Calculated properties

DFT-PBEsol predicts that GaAlBP3 (P3m1) has a ΔEf of -0.24 eV per atom.

RPBE predicts that TaNb2C3 (I4/mmm) (remark: doubtful: it includes the strain energy of another functional's geometry) has a ΔEf of -0.65 eV per atom.